Within rev-vdW-DF2, Hf2VS6 (R-3) (-3% biaxial strain in the (0001) plane) is found to have a magnetization M of 0.1 Bohr magnetons per atom.
Within LDA+U, SrFeSb2O6 (R3) is found to have a magnetization M of 0.4 Bohr magnetons per atom.